DFT results

Task: estimate the r2SCAN+rVV10 result for orthorhombic In3Mg2Te5 (Immm).
Answer: magnetic moment 0.0 μ_B/atom